{"formula": "gaseous Co(O2CH)", "case": "name: (formato)cobalt", "xc": "ωB97X-D3(BJ)", "Hirshfeld charge of the cobalt atom [e]": 0.36, "Hirshfeld charge on the formato ligand [e]": -0.36, "integrated spin density on the Co atom (Hirshfeld partitioning)": 1.94, "Hirshfeld spin population on the formato ligand": 0.06}
{"formula": "gaseous CoCl2(NH2)⁻", "case": "quartet, anion of: amidodichlorocobalt", "xc": "ωB97X-D3(BJ)", "Hirshfeld charge of the cobalt atom [e]": 0.23, "charge on each chlorine atom by Hirshfeld partitioning [e]": -0.46, "Hirshfeld charge on the NH2 ligand [e]": -0.31, "integrated spin density on the Co atom (Hirshfeld partitioning)": 2.66, "Hirshfeld spin population ρ_spin of each Cl": 0.08, "sum of Hirshfeld atomic spin populations over the amido ligand": 0.18}
{"formula": "gaseous Co(acac)2⁻", "case": "triplet, anion of: bis(acetylacetonato)cobalt", "xc": "ωB97X-D3(BJ)", "remark": "a ground state's spin is unsure", "Hirshfeld charge of the cobalt atom [e]": 0.09, "Hirshfeld charge on each acetylacetonato ligand [e]": -0.54, "integrated spin density on the Co atom (Hirshfeld partitioning)": 1.97, "Hirshfeld spin population on each acetylacetonato ligand": 0.02}
{"formula": "gaseous CoOBr", "case": "name: bromooxocobalt", "xc": "ωB97X-D3(BJ)", "Hirshfeld charge of the cobalt atom [e]": 0.54, "Hirshfeld charge of the oxygen atom [e]": -0.29, "Hirshfeld charge of the bromine atom [e]": -0.25, "integrated spin density on the Co atom (Hirshfeld partitioning)": 2.89, "integrated spin density on the O atom (Hirshfeld partitioning)": 1.01, "integrated spin density on the Br atom (Hirshfeld partitioning)": 0.11}